Task: estimate the DFT-PBEsol result for a (100)-oriented film of La₅Ir₂Zn₅ (film thickness ~12 Å, plane indexed on the ordered lattice, Sm replacing the outermost La atoms).
Answer: magnetic moment per atom 0.5 μB/atom